Compound & Space group & Case & Functional & Remark & log₁₀ ceq (dissolved F atoms per host atom, T = 100 °C) & log₁₀ ceq (dissolved F atoms per host atom, T = 400 °C) & log₁₀ ceq (dissolved F atoms per host atom, T = 800 °C) \\
\hline
Os & P6_3/mmc & fluorine interstitial (F_i), F2 partial pressure of 1 bar, provided no compound precipitates & r2SCAN & not checked against measurements & -71.7 & -41.8 & -27.9 \\
Ta4N5 & I4/m & fluorine interstitial (F_i), F2 partial pressure of 1 bar, provided no compound precipitates & r2SCAN & not checked against measurements & -4.7 & -4.6 & -4.5 \\